DFT results

1. alpha-Al2O3, Ge–Y defect pair (Ge_Al–Y_Al), charge 0, spin 1/2, about C3 symmetry, nucleus: O with 3 Al at 1.84 to 1.96 Å and 1 Ge at 1.98 Å, 1.98 Å from the atom with the most spin, mean of 3 alike: hybrid DFT (HSE06) (remark: this charge is never the stable one) p-projected spin magnetization within the atom's PAW sphere 0.088 electrons
2. monoclinic ZrO2 (P21/c), Os dopant on a Zr site (Os_Zr), charge -1, spin 1/2, about C1 symmetry, nucleus: O with 3 Zr at 2.14 to 2.28 Å and 1 Os at 2.16 Å, 2.16 Å from the atom with the most spin: hybrid DFT (HSE06) p-projected spin magnetization within the atom's PAW sphere 0.011 electrons
3. monoclinic HfO2 (P21/c), S–Sn defect pair (S_O–Sn_Hf), charge -1, spin 1/2, on the O site with 3 Hf at a mean 2.08 Å, about C1 symmetry, nucleus: O with 3 Hf at 2.14 to 2.22 Å, 1 Sn at 2.20 Å and 1 O at 2.46 Å, 2.2 Å from the atom with the most spin: hybrid DFT (HSE06) (remark: this charge is never the stable one) p-projected spin magnetization within the atom's PAW sphere 0.063 electrons
4. AlN, Hf–O defect pair (Hf_Al–O_N), charge +1, spin 1/2, about C1 symmetry, nucleus: O with 3 Al at 1.86 to 2.02 Å and 1 Hf at 2.13 Å, part of the defect, 2.13 Å from the atom with the most spin: hybrid DFT (HSE06) p-projected spin magnetization within the atom's PAW sphere 0.041 electrons
5. β-Ga2O3, Ti–O defect pair (Ti_Ga–O_i), charge 0, spin 1/2, on the Ga site with 6 O at a mean 2.00 Å, about C1 symmetry, nucleus: O with 2 Ga at 1.88 to 1.94 Å, 1 Ti at 1.95 Å and 1 O at 1.97 Å, 1.97 Å from the atom with the most spin: hybrid DFT (HSE06) (remark: this charge is never the stable one) p-projected spin magnetization within the atom's PAW sphere 0.277 electrons